Calculated properties

α-AlF3(01-12), 5c site, reaction Al* + 3 F* + NH3(g) → Al vacancy + AlF3(NH3)(g) at a top Al atom (originally bonded to 5 F), 1.92 nm² supercell / RPBE//r²SCAN+rVV10 (remark: not checked against measurements) / overall reaction energy per atom removed 1.74 eV
zinc- and zirconium-codoped wurtzite Al0.75Sc0.25N, with 4.17% and 4.17% of cation sites occupied, respectively, fully relaxed Al32Sc12Zr2Zn2N48 supercell, one special quasi-random structure / DFT (LDA) (remark: the same calculation in r2SCAN+rVV10 missed its lab check) / optical permittivity perpendicular to c 5.43 / optical permittivity along c 5.73